We ran HSE on Li on Zn's site next to a vacancy of Zn in wurtzite ZnO (P63mc) (charge -2, spin 1/2, about C1 symmetry, nucleus: Zn with 4 O at 1.95 to 1.97 Å, 1.97 Å from the atom with the most spin) and found that its eQV_zz/h (⁶⁷Zn) is 11.3 MHz, its nuclear quadrupole coupling asymmetry η is 0.36, its local spin population from Voronoi analysis is 0.004 electrons, its PAW-sphere s spin population of the atom is -0.005 electrons, its integrated p spin density inside the atomic PAW sphere is -0.007 electrons and its d contribution to the site's PAW-sphere spin magnetisation is 0.015 electrons.